First-principles data

1. CdZn4O5 in R3m, +3% biaxial strain in the (0001) plane: LDA calculated electronic band gap 0.2 eV